Computed values

With B3LYP-D4/C-PCM, we obtain for the second transition state in the aqueous cleavage of the Si-N bond of Si(NH2)2-NH in the ring Si(NH2)2NH(SiH2NH)3 (a cluster model of silicon nitride) by water (3 further explicit waters, in pure water, associative path; at this point: H transfer) a Si(central)–N(leaving) bond length of 1.926 Å and an absolute value of the imaginary frequency of 988 cm^-1.
With B3LYP-D4/C-PCM, we obtain for the second intermediate in the aqueous cleavage of the Si-N bond of SiF3-NHSiH3 (a cluster model of silicon nitride) by OH⁻ (6 further explicit waters, etchant at 1 mol/L, associative path; at this point: adduct) a Si(central)–N(leaving) bond length of 1.822 Å.